Computed values

According to r²SCAN shifted to the HSE06 gap, Rb₄CdNp₃O₁₂ in Im3̄m has a long-wavelength index of refraction of 2.07, an ion-clamped dielectric constant of 4.30, a refractive index at 589 nm of 2.14, a constringence of 21, a direct absorption onset at α = 1 μm⁻¹ of 4.08 eV and a calculated offset of the absorption onset above the band gap of 0.69 eV.

According to r2SCAN, NiIr₂Pd in R3̄m has an interband contribution to ε_2 at 3 eV of 15 and an interband contribution to ε_2 at 5 eV of 5.3.